GGA-PBEsol run on K2 Te1 (space group Fm-3m) (remark: without LO-TO splitting) finished: highest Γ-point phonon frequency = 111 1/cm
PET-OMAD-S (machine-learned potential) run on beta-SrSi2 (remark: without LO-TO splitting) finished: highest Γ-point phonon frequency = 437 1/cm